Computed values

## gaseous CoOI2, name: diiodooxocobalt
G0W0@ωB97X-D3(BJ)//ωB97X-D3(BJ) results
remark: not checked against measurements; a ground state's spin is unsure
binding energy of occupied level 25 counted down from the HOMO, degenerate levels counted once: 21.7 eV
binding energy of occupied level 26 counted down from the HOMO, degenerate levels counted once: 22.3 eV
binding energy of occupied level 27 counted down from the HOMO, degenerate levels counted once: 27.1 eV
binding energy of occupied level 28 counted down from the HOMO, degenerate levels counted once: 29.6 eV

## gaseous MoO(acac), name: (acetylacetonato)oxomolybdenum
G0W0@ωB97X-D3(BJ)//ωB97X-D3(BJ) results
remark: not checked against measurements; a ground state's spin is unsure
binding energy of occupied level 25 counted down from the HOMO, degenerate levels counted once: 26.8 eV
binding energy of occupied level 26 counted down from the HOMO, degenerate levels counted once: 32.0 eV

## gaseous RhCp(CO)(thf), name: carbonyl(cyclopentadienyl)(tetrahydrofuran)rhodium
G0W0@ωB97X-D3(BJ)//ωB97X-D3(BJ) results
remark: not checked against measurements
binding energy of occupied level 25 counted down from the HOMO, degenerate levels counted once: 24.3 eV
binding energy of occupied level 26 counted down from the HOMO, degenerate levels counted once: 25.4 eV
binding energy of occupied level 27 counted down from the HOMO, degenerate levels counted once: 26.5 eV
binding energy of occupied level 28 counted down from the HOMO, degenerate levels counted once: 32.7 eV
binding energy of occupied level 29 counted down from the HOMO, degenerate levels counted once: 33.1 eV

## gaseous Ru(cod)(CO)3, name: tricarbonyl(1,5-cyclooctadiene)ruthenium
G0W0@ωB97X-D3(BJ)//ωB97X-D3(BJ) results
remark: not checked against measurements
binding energy of occupied level 25 counted down from the HOMO, degenerate levels counted once: 18.6 eV
binding energy of occupied level 26 counted down from the HOMO, degenerate levels counted once: 19.7 eV
binding energy of occupied level 27 counted down from the HOMO, degenerate levels counted once: 21.6 eV
binding energy of occupied level 28 counted down from the HOMO, degenerate levels counted once: 22.3 eV
binding energy of occupied level 29 counted down from the HOMO, degenerate levels counted once: 24.5 eV
binding energy of occupied level 30 counted down from the HOMO, degenerate levels counted once: 26.2 eV

## gaseous Ru(allyl)2(cod), name: bis(allyl)(1,5-cyclooctadiene)ruthenium
G0W0@ωB97X-D3(BJ)//ωB97X-D3(BJ) results
remark: not checked against measurements
binding energy of occupied level 25 counted down from the HOMO, degenerate levels counted once: 18.3 eV
binding energy of occupied level 26 counted down from the HOMO, degenerate levels counted once: 18.4 eV
binding energy of occupied level 27 counted down from the HOMO, degenerate levels counted once: 19.3 eV
binding energy of occupied level 28 counted down from the HOMO, degenerate levels counted once: 21.3 eV
binding energy of occupied level 29 counted down from the HOMO, degenerate levels counted once: 21.8 eV
binding energy of occupied level 30 counted down from the HOMO, degenerate levels counted once: 24.0 eV

## gaseous Ni(OH)(hfac), name: (hexafluoroacetylacetonato)(hydroxo)nickel
G0W0@ωB97X-D3(BJ)//ωB97X-D3(BJ) results
remark: not checked against measurements
binding energy of occupied level 25 counted down from the HOMO, degenerate levels counted once: 16.3 eV
binding energy of occupied level 26 counted down from the HOMO, degenerate levels counted once: 16.4 eV
binding energy of occupied level 27 counted down from the HOMO, degenerate levels counted once: 16.5 eV
binding energy of occupied level 28 counted down from the HOMO, degenerate levels counted once: 16.9 eV
binding energy of occupied level 29 counted down from the HOMO, degenerate levels counted once: 17.1 eV
binding energy of occupied level 30 counted down from the HOMO, degenerate levels counted once: 17.2 eV